Calculated properties

bare ruthenium (0001) substrate, band of the rock of CH3 bonded to In (the lower in wavenumber of 2 such; 3 modes per cell) at the reacting site after the step InMe3 → InMe2* + Me*, 1.0 nm² cell by rev-vdW-DF2 (remark: such values missed their lab check in r2SCAN+rVV10; the product may have lower forms) => intensity-weighted band center in the harmonic approximation 649 cm-1
rs-AlN with 4.17 cation% In and 4.17 cation% La, stress-free, one quasi-random Al44In2La2N48 cell by LDA (remark: the same calculation in r2SCAN+rVV10 missed its lab check) => energy relative to the wurtzite phase 333.6 meV per formula unit
an O dangling bond (backed by one Al) with added H near the interface of amorphous Al2O3 on monolayer MoS2, 0.3 Å into the amorphous Al2O3 from interface 2 by HSE06+D3(BJ) (remark: one site in one model; a nearby site is lower; a lower state of another sort isn't counted; includes a wider rearrangement of the stack; a lower structure may be missing; not checked against measurements) => binding energy (positive if bound) relative to interstitial H 6.5 Å into the amorphous Al2O3 (Fermi level at the CBM of monolayer MoS2) 2.06 eV
reaction Al(N(CH3)2)Cl* → AlCl* + N(CH3)2* on Al/Cu-terminated θ-CuAl2(101) by r²SCAN+rVV10//rev-vdW-DF2 (remark: this method puts whole depositions too far uphill) => reaction energy with each species adsorbed separately 0.18 eV
the gas-phase abstraction Al(CH3CH(CH3)O)(CH3)2 + F → Al(CH3CH(CH3)O)(CH2)(CH3) + HF by transition-state theory with Eckart tunneling on PBE0-D3(BJ)//ωB97X-D3(BJ) (remark: in ωB97M-V at 300 °C it's limited by collisions, so only an upper bound; overstated, as the saddle lies below the reactants; the pair may be trapped as a complex) => log₁₀[k∞(100 °C)/(cm³ molec⁻¹ s⁻¹)] -9.3, log₁₀[k∞(200 °C)/(cm³ molec⁻¹ s⁻¹)] -9.2, log₁₀[k∞(300 °C)/(cm³ molec⁻¹ s⁻¹)] -9.2, log₁₀[k∞(400 °C)/(cm³ molec⁻¹ s⁻¹)] -9.1
180° domain wall on the (110) plane of Pca2_1 Zr0.75Hf0.25O2, with the tetragonal pattern kept and the polar layers shifted by half a cell, cations ordered with one Hf in each 12-atom cell by HSE06 on r²SCAN+rVV10 geometries (remark: not checked against measurements; the cell's two walls differ) => domain wall formation energy (DWE) 322.3 mJ/m², Em of the whole wall for one step, with O retained in its cation tetrahedron 17.7 mJ/m²
Ca-substituted ZnS in the zinc blende structure, with a Ca cation site fraction of 25%, stress-free, one quasi-random Zn36Ca12S48 cell by PBEsol (remark: not checked against measurements) => a lattice parameter 5.538 Å
a single V adatom on Au(111) by transition-state theory on RPBE with r²SCAN+rVV10's prefactor (remark: the same calculation in r2SCAN+rVV10 missed its lab check on barriers; only a scale, as the barrier is under 3 kT) => site-to-site jump frequency per path along the easiest direction at 25 °C 1.1e+12 s⁻¹, site-to-site jump frequency per path along the easiest direction at 100 °C 1.3e+12 s⁻¹, site-to-site jump frequency per path along the easiest direction at 250 °C 1.6e+12 s⁻¹, site-to-site jump frequency per path along the easiest direction at 400 °C 1.7e+12 s⁻¹
α-Al2O3 (R-3c, #167), Hf_{Al}-Hf_{Al} associate, charge -1, spin 1/2, about Ci symmetry, nucleus: Hf with 6 O at 2.07 to 2.21 Å, part of the defect and with the most spin, mean of 2 alike by HSE06 (remark: hardly checked against measurements for such a metal; the orbital term is left out, and may be large; the isotropic part lacks core polarization) => principal component of A(¹⁷⁷Hf) with the smallest absolute value -2.23 MHz, intermediate-magnitude principal value of the ¹⁷⁷Hf hyperfine tensor 17.3 MHz, largest-magnitude principal value of the ¹⁷⁷Hf hyperfine tensor 30.8 MHz
amorphous indium gallium zinc oxide with an atomic ratio of In:Ga:Zn = 1:4:1, In atom (bonded to 6 O at 2.06 to 2.52 Å), defect-free, quenched sample 4 by r²SCAN (remark: such values missed their lab check, which had only other elements; a learned potential made the glass) => ¹¹⁵In NMR quadrupolar coupling parameter C_Q -164 MHz, quadrupolar asymmetry parameter ηQ 0.74
(101)-oriented alpha-cristobalite SiO2 with 4.9 Q3 Si-OH surface sites per nm², band of the Si-O stretch of OH bonded to Si and Zn (one mode per cell) at the reacting site before the step Zn-O-H* + Hf(NMe2)4 → Zn-O-Hf(NMe2)3* + HNMe2 (earlier: ZnMe2 binds at O-H and loses Me as CH4, then H2O replaces the grafted group's Me with OH, releasing CH4), 1.6 nm² cell by rev-vdW-DF2 (remark: not checked against measurements) => infrared intensity I⊥ (per cell, field perpendicular to the surface plane) 31 km/mol
α-AlF3(11-20), reaction AlBr* + F* + HBr(g) → AlBr2* + HF(g) at a top Al atom (originally bonded to 5 F), 1.39 nm² cell by r²SCAN+rVV10 (remark: not checked against measurements; a state may be metastable) => ΔE_uptake of the ligand 0.79 eV
the reaction Rh(acac)(CO)2* → Rh(acac)(CO)* + CO* on Rh(111) precovered with 15.9 Zn per nm², 1.57 nm² cell, acac: acetylacetonate by rev-vdW-DF2 (remark: this method missed its lab check on clean surfaces' barriers) => forward barrier Ea,fwd, referenced to the adsorbed reactant 0.75 eV, transition-state energy relative to the gas-phase reactant -0.11 eV
IrSi (Pnma, #62), Na_{Ir} center by r²SCAN (remark: not checked against measurements) => Na impurity formation energy, referenced to bulk Na and bulk Ir 2.32 eV
reaction 3/2 [Al(N(CH3)2)3]2(g) + Ni(CH2CHCH2)Cp(g) → NiAl(s) + Al(N(CH3)2)2Cp(g) + Al(CH2CHCH2)(N(CH3)2)2(g) + 5 CH3NCH2(g) + 5/2 H2(g) by optB88-vdW//rev-vdW-DF2 (remark: this method missed its lab check, putting depositions too far uphill) => electronic energy of reaction 8.55 eV, reaction free energy at 200 °C with each gas at 1 bar 1.97 eV, reaction free energy at 300 °C with each gas at 1 bar 0.81 eV, reaction free energy at 400 °C with each gas at 1 bar -0.37 eV
bare Al(111), surface Al atom (bonded to 8 Al, and to O of the adsorbate; level with the adsorbate-free surface's top heavy atom; one of 2 alike) beside the adsorbed product of the step OMe* → H2C=O* + H* (earlier: OMe is adsorbed alone), coverage 0.91 per nm² by r²SCAN+rVV10 (remark: the product may have lower forms) => minimum bond distance r_min(Al–Al) 2.71 Å, upper end of the Al–Al bond-length range 2.89 Å, Al(surface)-O(adsorbate) bond distance 1.87 Å